DFT results

NiSi [Pnma], As–N complex, with As substituting for Si and N sitting off-center in the Ni vacancy,, MnP prototype, 96-site cell, d_pair = 2.82 Å, d_sites = 2.36 Å, no host atom neighboring both defects, N adjacent to 3 Si + 1 Ni | DFT-r2SCAN | excess relaxation volume of the pair over the two separated defects combined 0.2 Å3 | greatest distance moved by a host atom 0.47 angstrom | Bader charge on As -0.10 e | minimum As-Ni distance 2.25 angstrom | off-center displacement of As 0.20 angstrom | Bader charge on N -2.18 e